First-principles data

Ca3SiO in Pm-3m
functional: r2SCAN
shear modulus: 56 GPa
Young modulus: 131 GPa

intermetallic TaNi in R-3m
functional: r2SCAN
atomic volume: 13.9 A^3/atom

intermetallic Cu2Al in I4/mmm
functional: r2SCAN
atomic volume: 12.3 A^3/atom

NaCo8Al6Sb2 in P4/mmm
functional: r2SCAN
E_f: -0.35 eV/atom

CoN2 in Pnnm
functional: r2SCAN
remark: the magnetic order is undecided
total magnetic moment per atom: 0.20 μ_B/atom

intermetallic CaLa2Cu2Be4 in Cmmm
functional: r2SCAN
total magnetic moment per atom: 0.00 μ_B/atom

Ni4GeTe7 in P3m1, (0001) surface, no spin
functional: r2SCAN
surface energy: 0.13 J/m^2

Ba3Ge2Si2Te in I-42m
functional: r2SCAN+rVV10
crystallographic density D_x: 4.69 g/cc
energy relative to competing phases: 42 meV per atom
cohesive energy (E_coh): 4.27 eV/atom

intermetallic RbCu9Sn4 in R-3m
functional: r2SCAN+rVV10
E_f: 0.01 eV/atom

Sr2MgN2 (strontium magnesium nitride) in P2_1/m
functional: HSE06
computed minimum vertical gap between the valence and conduction bands: 0.89 eV

W2TeSe3 in P6_3/mmc
functional: HSE06
computed minimum vertical gap between the valence and conduction bands: 1.57 eV
computed electronic band gap E_g with SOC included: 1.30 eV

ScTe (scandium telluride) in P4/nmm, non-spin-polarized
functional: r2SCAN+rVV10
computed bandgap energy: 0.00 eV

MgCd4S5 (magnesium cadmium sulfide) in I-4
functional: r2SCAN+rVV10
crystallographic density D_x: 4.31 g/cc
energy relative to competing phases: 13 meV per atom
cohesive energy (E_coh): 3.20 eV/atom

K2SbOF5(10-1) in P2_1/m
functional: r2SCAN
ionization potential (IP): 6.80 eV

AgSbTeO6 in P312
functional: HSE06
computed minimum vertical gap between the valence and conduction bands: 2.50 eV

Y11CuGa20O48 (yttrium copper gallium oxide) in C2
functional: r2SCANh
computed minimum vertical gap between the valence and conduction bands: 1.38 eV
crystallographic density D_x: 5.78 g/cc
energy relative to competing phases: 28 meV per atom

CaGa15Sb15Te in R3m, (11-20) surface
functional: r2SCAN+rVV10
surface energy: 0.59 J/m^2

Th13N14 (thorium nitride) in P-1
functional: r2SCAN
E_f: -1.73 eV/atom

NaNbTe2 (sodium niobium telluride) in R3m
functional: the study of doping limits (r2SCAN+rVV10, against HSE06's band edges)
p-type doping limit above the VBM: -1.86 eV
E_C − E_F at the n-type doping limit: 0.92 eV

CuMg2GaSe4 in I-42m
functional: HSE06
computed minimum vertical gap between the valence and conduction bands: 2.22 eV
computed electronic band gap E_g with SOC included: 2.15 eV

SnSi7 (tin silicide) in P-43m
functional: r2SCAN
shear modulus: 60 GPa
Young modulus: 145 GPa

Zn4CrON4 in I-4
functional: r2SCAN+rVV10
crystallographic density D_x: 5.70 g/cc
energy relative to competing phases: 6 meV per atom
cohesive energy (E_coh): 3.83 eV/atom

NiPtSi2 (nickel platinum silicide) in Pmc2_1
functional: r2SCAN
atomic volume: 13.5 A^3/atom

Ni5Ta3O12 (nickel tantalum oxide) in P1
functional: r2SCAN
crystallographic density D_x: 7.97 g/cc
energy relative to competing phases: 153 meV per atom
cohesive energy (E_coh): 6.08 eV/atom
electronic density of states at the Fermi level N(E_F): 0.17 per eV per atom